Calculated properties

Task: estimate the r2SCAN result for LaRu<sub>4</sub>Ge<sub>6</sub> (#121).
Answer: electrons per atom (filled shells, La 5d) 2.1, band centre from the Fermi level (filled shells, La 5d) -2.78 eV, electrons per atom (filled shells, La 4f) 0.2, band centre from the Fermi level (filled shells, La 4f) -1.48 eV, electrons per atom (filled shells, Ru 4d) 7.4 and band centre from the Fermi level (filled shells, Ru 4d) -2.35 eV

Q: What does r2SCAN give for WCrAl<sub>2</sub> (#99)?
A: The electrons per atom (filled shells, W 5d) is 5.1, the band centre from the Fermi level (filled shells, W 5d) is -2.48 eV, the electrons per atom (filled shells, Cr 3d) is 5.3, the band centre from the Fermi level (filled shells, Cr 3d) is -1.71 eV, the electrons per atom (filled shells, Al 3p) is 2.2 and the band centre from the Fermi level (filled shells, Al 3p) is -3.80 eV.

Q: What does r2SCAN give for Cu2SBr2 (C2/m)?
A: The electrons per atom (filled shells, Cu 3d) is 9.7, the band centre from the Fermi level (filled shells, Cu 3d) is -1.83 eV, the electrons per atom (filled shells, S 3p) is 4.4, the band centre from the Fermi level (filled shells, S 3p) is -4.31 eV, the electrons per atom (filled shells, Br 4p) is 5.5 and the band centre from the Fermi level (filled shells, Br 4p) is -3.37 eV.

Q: What does r2SCAN give for Zr6C3ON2 (C2/m)?
A: The electrons per atom (filled shells, Zr 4d) is 2.6, the band centre from the Fermi level (filled shells, Zr 4d) is -3.98 eV, the electrons per atom (filled shells, C 2p) is 3.3, the band centre from the Fermi level (filled shells, C 2p) is -3.55 eV, the electrons per atom (filled shells, O 2p) is 5.0 and the band centre from the Fermi level (filled shells, O 2p) is -6.57 eV.

Task: estimate the r2SCAN+U result for SrCaNiWO6 (Pc).
Answer: electrons per atom (filled shells, Ni 3d) 8.2, band centre from the valence band top (filled shells, Ni 3d) -2.37 eV, electrons per atom (filled shells, W 5d) 3.0, band centre from the valence band top (filled shells, W 5d) -4.34 eV, electrons per atom (filled shells, O 2p) 5.1 and band centre from the valence band top (filled shells, O 2p) -2.36 eV

Q: What does r2SCAN give for CaBiAlO4 (Cmcm)?
A: The electrons per atom (filled shells, O 2p) is 5.2 and the band centre from the valence band top (filled shells, O 2p) is -2.84 eV.

Q: What does r2SCAN give for Nb<sub>2</sub>BS MAX phase?
A: The electrons per atom (filled shells, Nb 4d) is 4.1, the band centre from the Fermi level (filled shells, Nb 4d) is -3.65 eV, the electrons per atom (filled shells, B 2p) is 2.5, the band centre from the Fermi level (filled shells, B 2p) is -3.42 eV, the electrons per atom (filled shells, S 3p) is 4.5 and the band centre from the Fermi level (filled shells, S 3p) is -5.65 eV.

Q: What does r2SCAN+rVV10 give for YSbTe (I4/mmm)?
A: The electrons per atom (filled shells, Te 5p) is 4.5 and the band centre from the Fermi level (filled shells, Te 5p) is -2.51 eV.

Task: estimate the r2SCAN result for Nb<sub>12</sub>Ga<sub>3</sub>Sn (#47).
Answer: electrons per atom (filled shells, Nb 4d) 4.3, band centre from the Fermi level (filled shells, Nb 4d) -1.87 eV, electrons per atom (filled shells, Ga 4s) 1.0, band centre from the Fermi level (filled shells, Ga 4s) -7.04 eV, electrons per atom (filled shells, Ga 4p) 2.3 and band centre from the Fermi level (filled shells, Ga 4p) -2.65 eV

Q: What does r2SCAN give for KAsP<sub>2</sub>O<sub>8</sub> (#147)?
A: The electrons per atom (filled shells, K 3p) is 6.0, the band centre from the valence band top (filled shells, K 3p) is -10.36 eV, the electrons per atom (filled shells, As 4s) is 0.6, the band centre from the valence band top (filled shells, As 4s) is -11.62 eV, the electrons per atom (filled shells, As 4p) is 1.2 and the band centre from the valence band top (filled shells, As 4p) is -7.90 eV.

Task: estimate the r2SCAN+rVV10 result for Ba<sub>4</sub>Ir<sub>2</sub>CuZn (#187).
Answer: electrons per atom (filled shells, Ba 5p) 6.0, band centre from the Fermi level (filled shells, Ba 5p) -14.02 eV, electrons per atom (filled shells, Ir 5d) 8.7, band centre from the Fermi level (filled shells, Ir 5d) -2.07 eV, electrons per atom (filled shells, Cu 3d) 9.8 and band centre from the Fermi level (filled shells, Cu 3d) -3.00 eV

Q: What does r2SCAN give for Ca<sub>2</sub>Cu<sub>4</sub>AuGe<sub>3</sub> (#115)?
A: The electrons per atom (filled shells, Ge 4p) is 3.6 and the band centre from the Fermi level (filled shells, Ge 4p) is -2.92 eV.

Q: What does r2SCAN give for Hf<sub>2</sub>V<sub>3</sub>Pt (#166)?
A: The electrons per atom (filled shells, Hf 5d) is 3.1, the band centre from the Fermi level (filled shells, Hf 5d) is -1.84 eV, the electrons per atom (filled shells, V 3d) is 4.0, the band centre from the Fermi level (filled shells, V 3d) is -1.40 eV, the electrons per atom (filled shells, Pt 5d) is 8.7 and the band centre from the Fermi level (filled shells, Pt 5d) is -4.69 eV.

Task: estimate the r2SCAN result for CaMg<sub>7</sub>Ni<sub>5</sub> (#44).
Answer: electrons per atom (filled shells, Ni 3d) 9.1 and band centre from the Fermi level (filled shells, Ni 3d) -1.51 eV

Task: estimate the r2SCAN+rVV10 result for Rb<sub>3</sub>SbH<sub>2</sub> (#2).
Answer: electrons per atom (filled shells, Rb 4p) 6.0, band centre from the valence band top (filled shells, Rb 4p) -12.03 eV, electrons per atom (filled shells, Sb 5s) 1.7, band centre from the valence band top (filled shells, Sb 5s) -7.83 eV, electrons per atom (filled shells, Sb 5p) 4.3 and band centre from the valence band top (filled shells, Sb 5p) -0.78 eV

Q: What does r2SCAN give for Zr<sub>2</sub>Ti<sub>4</sub>N<sub>3</sub>S<sub>3</sub> (#15)?
A: The electrons per atom (filled shells, S 3p) is 4.6 and the band centre from the Fermi level (filled shells, S 3p) is -5.36 eV.

Task: estimate the r2SCAN result for TiIr2 (C2/m).
Answer: electrons per atom (filled shells, Ti 3d) 2.8, band centre from the Fermi level (filled shells, Ti 3d) -2.65 eV, electrons per atom (filled shells, Ir 5d) 7.9 and band centre from the Fermi level (filled shells, Ir 5d) -3.38 eV

Q: What does r2SCAN give for PtAsS (#29)?
A: The electrons per atom (filled shells, S 3p) is 4.4 and the band centre from the Fermi level (filled shells, S 3p) is -5.00 eV.

Task: estimate the r2SCAN result for TaNiIrGa (#119).
Answer: electrons per atom (filled shells, Ta 5d) 4.0, band centre from the Fermi level (filled shells, Ta 5d) -3.47 eV, electrons per atom (filled shells, Ni 3d) 8.8, band centre from the Fermi level (filled shells, Ni 3d) -2.45 eV, electrons per atom (filled shells, Ir 5d) 7.9 and band centre from the Fermi level (filled shells, Ir 5d) -3.72 eV

Q: What does r2SCAN+rVV10 give for Ag<sub>3</sub>Te<sub>2</sub>Se<sub>4</sub> (#12)?
A: The electrons per atom (filled shells, Ag 4d) is 9.7, the band centre from the Fermi level (filled shells, Ag 4d) is -4.03 eV, the electrons per atom (filled shells, Te 5s) is 1.9, the band centre from the Fermi level (filled shells, Te 5s) is -11.39 eV, the electrons per atom (filled shells, Te 5p) is 3.7 and the band centre from the Fermi level (filled shells, Te 5p) is -3.31 eV.

Q: What does r2SCAN+rVV10 give for strontium yttrium copper telluride (SrYCuTe3) (Pnma)?
A: The electrons per atom (filled shells, Y 4d) is 2.0, the electrons per atom (filled shells, Cu 3d) is 9.8, the band centre from the valence band top (filled shells, Cu 3d) is -2.23 eV, the electrons per atom (filled shells, Te 5s) is 1.8, the band centre from the valence band top (filled shells, Te 5s) is -11.09 eV and the electrons per atom (filled shells, Te 5p) is 4.9.

Task: estimate the r2SCAN result for Pt<sub>2</sub>AuGe<sub>4</sub> (#166).
Answer: electrons per atom (filled shells, Ge 4p) 2.6 and band centre from the Fermi level (filled shells, Ge 4p) -4.09 eV

Q: What does r2SCAN give for Ca2In5Sn5 (P-1)?
A: The electrons per atom (filled shells, In 5s) is 1.3, the band centre from the Fermi level (filled shells, In 5s) is -5.04 eV, the electrons per atom (filled shells, In 5p) is 2.0, the band centre from the Fermi level (filled shells, In 5p) is -3.42 eV, the electrons per atom (filled shells, Sn 5s) is 1.5 and the band centre from the Fermi level (filled shells, Sn 5s) is -6.87 eV.

Q: What does r2SCAN give for FeRuAl2 (P4/mmm)?
A: The electrons per atom (filled shells, Fe 3d) is 6.9, the band centre from the Fermi level (filled shells, Fe 3d) is -2.31 eV, the electrons per atom (filled shells, Ru 4d) is 7.7, the band centre from the Fermi level (filled shells, Ru 4d) is -2.48 eV, the electrons per atom (filled shells, Al 3p) is 2.2 and the band centre from the Fermi level (filled shells, Al 3p) is -4.05 eV.

Task: estimate the r2SCAN result for Ca2Al3 (Fdd2).
Answer: electrons per atom (filled shells, Al 3p) 2.7 and band centre from the Fermi level (filled shells, Al 3p) -2.30 eV

Q: What does r2SCAN give for SrPd<sub>2</sub>Au<sub>10</sub> (#69)?
A: The electrons per atom (filled shells, Pd 4d) is 9.4, the band centre from the Fermi level (filled shells, Pd 4d) is -2.42 eV, the electrons per atom (filled shells, Au 5d) is 9.8 and the band centre from the Fermi level (filled shells, Au 5d) is -4.10 eV.

Task: estimate the r2SCAN result for Pt<sub>6</sub>AgZn (#123).
Answer: electrons per atom (filled shells, Pt 5d) 9.0, band centre from the Fermi level (filled shells, Pt 5d) -3.23 eV, electrons per atom (filled shells, Ag 4d) 9.8, band centre from the Fermi level (filled shells, Ag 4d) -4.56 eV, electrons per atom (filled shells, Zn 3d) 10 and band centre from the Fermi level (filled shells, Zn 3d) -7.25 eV

Task: estimate the r2SCAN+rVV10 result for TlPbAcBr<sub>6</sub> (#102).
Answer: electrons per atom (filled shells, Ac 6d) 1.6, electrons per atom (filled shells, Ac 5f) 0.4, band centre from the valence band top (filled shells, Ac 5f) -1.50 eV, electrons per atom (filled shells, Br 4p) 5.4 and band centre from the valence band top (filled shells, Br 4p) -1.74 eV

Task: estimate the r2SCAN result for Cs<sub>2</sub>Ge<sub>4</sub>O<sub>7</sub> (#164).
Answer: electrons per atom (filled shells, O 2p) 5.1 and band centre from the valence band top (filled shells, O 2p) -3.37 eV

Task: estimate the r2SCAN+rVV10 result for Fr2GeS3 (C2/m).
Answer: electrons per atom (filled shells, Ge 4s) 1.2, band centre from the valence band top (filled shells, Ge 4s) -9.51 eV, electrons per atom (filled shells, Ge 4p) 2.2, electrons per atom (filled shells, S 3p) 4.9 and band centre from the valence band top (filled shells, S 3p) -1.38 eV

Task: estimate the r2SCAN result for ZrNbCo2 (P21/m).
Answer: electrons per atom (filled shells, Zr 4d) 3.1, band centre from the Fermi level (filled shells, Zr 4d) -2.14 eV, electrons per atom (filled shells, Nb 4d) 4.4, band centre from the Fermi level (filled shells, Nb 4d) -2.49 eV, electrons per atom (filled shells, Co 3d) 7.8 and band centre from the Fermi level (filled shells, Co 3d) -2.08 eV

Task: estimate the r2SCAN result for Hf<sub>2</sub>Zn<sub>2</sub>C (#166).
Answer: electrons per atom (filled shells, Hf 5d) 3.1, band centre from the Fermi level (filled shells, Hf 5d) -2.82 eV, electrons per atom (filled shells, Zn 3d) 10, band centre from the Fermi level (filled shells, Zn 3d) -7.60 eV, electrons per atom (filled shells, C 2p) 3.3 and band centre from the Fermi level (filled shells, C 2p) -3.70 eV